DFT results

PBEsol on HSE06 geometries predicts that the N–Zr complex (N_i–Zr_Hf) in monoclinic hafnium oxide (P2_1/c) (charge +2, spin 1/2, about C1 symmetry, nucleus: O with 3 Hf at 2.08 to 2.26 Å and 1 Zr at 2.20 Å, 2.42 Å from the atom with the most spin) has a ¹⁷O isotropic hyperfine coupling constant of -12.6 MHz, an anisotropic ¹⁷O hyperfine coupling constant b (A∥ = a + 2b) of -4.01 MHz, a quadrupolar coupling constant χ of oxygen-17 of -1.06 MHz and a N↑ − N↓ in the atom's Voronoi cell of 0.024 electrons.

PBEsol on HSE06 geometries predicts that the Mg–Fe complex (Mg_Ga–Fe_Ga) in beta-gallium oxide (C2/m) (charge -1, spin 5/2, on the Ga site with 6 O at a mean 2.00 Å and the Ga site with 6 O at a mean 2.00 Å, about C1 symmetry, nucleus: O with 2 Ga at 1.83 to 1.84 Å and 1 Fe at 1.98 Å, 1.98 Å from the atom with the most spin) has a ¹⁷O isotropic hyperfine coupling constant of -17.1 MHz, an anisotropic ¹⁷O hyperfine coupling constant b (A∥ = a + 2b) of -1.59 MHz, a quadrupolar coupling constant χ of oxygen-17 of 5.57 MHz and a N↑ − N↓ in the atom's Voronoi cell of 0.131 electrons.

DD-PBE0 on HSE06 geometries gives the Hf–Hf complex (Hf_Al–Hf_Al) in sapphire (alumina) (charge 0, spin 1, about Ci symmetry, nucleus: O with 3 Al at 1.83 to 1.98 Å and 1 Hf at 2.08 Å, 2.08 Å from the atom with the most spin, mean of 2 alike) (remark: the ground state is unsure) a ¹⁷O isotropic hyperfine coupling constant of -3.56 MHz, an anisotropic ¹⁷O hyperfine coupling constant b (A∥ = a + 2b) of -1.04 MHz and a N↑ − N↓ in the atom's Voronoi cell of 0.039 electrons.

r2SCAN on HSE06 geometries gives the N–N complex (N_O–N_O) in m-zirconia (charge +2, spin 1, on the O site with 3 Zr at a mean 2.09 Å and the O site with 3 Zr at a mean 2.09 Å, about C1 symmetry, nucleus: O with 3 Zr at 2.07 to 2.12 Å, 2.67 Å from the atom with the most spin) (remark: the ground state is unsure; in a test radical the isotropic part was over 25% off the all-electron value) a ¹⁷O isotropic hyperfine coupling constant of -4.74 MHz and an anisotropic ¹⁷O hyperfine coupling constant b (A∥ = a + 2b) of -2.18 MHz.

DD-PBE0 on HSE06 geometries gives a Fe atom occupying a Hf lattice site (Fe_Hf) in ordered Hf0.5Zr0.5O2 (Pc) (polar orthorhombic phase, Hf and Zr in alternate (001) planes, charge +1, spin 5/2, about C1 symmetry, nucleus: O with 1 Fe at 1.88 Å, 1 Hf at 2.11 Å and 1 Zr at 2.23 Å, 1.88 Å from the atom with the most spin) (remark: a lower, rearranged state exists) a ¹⁷O isotropic hyperfine coupling constant of -4.85 MHz, an anisotropic ¹⁷O hyperfine coupling constant b (A∥ = a + 2b) of -4.43 MHz, a quadrupolar coupling constant χ of oxygen-17 of -5.01 MHz and a N↑ − N↓ in the atom's Voronoi cell of 0.077 electrons.

r2SCAN on HSE06 geometries gives the vacancy–Ag complex (v_O–Ag_Zn) in wurtzite zinc oxide (charge 0, spin 1/2, about Cs symmetry, nucleus: O with 4 Zn at 1.94 to 2.01 Å, 4.06 Å from the atom with the most spin, mean of 2 alike) (remark: this charge is never the stable one; in a test radical the isotropic part was over 25% off the all-electron value) a ¹⁷O isotropic hyperfine coupling constant of -12.3 MHz and an anisotropic ¹⁷O hyperfine coupling constant b (A∥ = a + 2b) of -4.46 MHz.

r2SCAN on HSE06 geometries predicts that the Ti–Si complex (Ti_Hf–Si_Hf) in hafnium silicate (HfSiO4) (I4_1/amd) (charge -1, spin 1/2, about Cs symmetry, nucleus: O with 2 Si at 1.64 to 1.69 Å, 2.84 Å from the atom with the most spin) (remark: in a test radical the isotropic part was over 25% off the all-electron value) has a ¹⁷O isotropic hyperfine coupling constant of -12.3 MHz and an anisotropic ¹⁷O hyperfine coupling constant b (A∥ = a + 2b) of -2.96 MHz.

r2SCAN on HSE06 geometries gives the Y–F complex (Y_Ge–F_O) in quartz-type germanium dioxide (charge -1, spin 1/2, about C1 symmetry, nucleus: O with 2 Ge at 1.73 to 1.78 Å, 1.78 Å from the atom with the most spin) (remark: this charge is never the stable one; in a test radical the isotropic part was over 25% off the all-electron value) a ¹⁷O isotropic hyperfine coupling constant of -62.4 MHz and an anisotropic ¹⁷O hyperfine coupling constant b (A∥ = a + 2b) of -8.29 MHz.

DD-PBE0 on HSE06 geometries gives a Tc atom occupying a Mg lattice site (Tc_Mg) in rock-salt magnesium oxide (charge +3, spin 1, about D4h symmetry, nucleus: O with 6 Mg at 2.04 to 2.14 Å, 4.67 Å from the atom with the most spin, mean of 8 alike) a ¹⁷O isotropic hyperfine coupling constant of -0.18 MHz, an anisotropic ¹⁷O hyperfine coupling constant b (A∥ = a + 2b) of -0.18 MHz, a quadrupolar coupling constant χ of oxygen-17 of -0.29 MHz and a N↑ − N↓ in the atom's Voronoi cell of 0.001 electrons.

r2SCAN on HSE06 geometries gives the Zn–Zn complex (Zn_In–Zn_In) in c-indium oxide (charge -1, spin 1/2, on the In site with 6 O at a mean 2.18 Å and the In site with 6 O at a mean 2.19 Å, about C1 symmetry, nucleus: O with 3 In at 2.15 to 2.21 Å and 1 Zn at 2.25 Å, 2.53 Å from the atom with the most spin) (remark: this charge is never the stable one; in a test radical the isotropic part was over 25% off the all-electron value) a ¹⁷O isotropic hyperfine coupling constant of -38.4 MHz and an anisotropic ¹⁷O hyperfine coupling constant b (A∥ = a + 2b) of -32.6 MHz.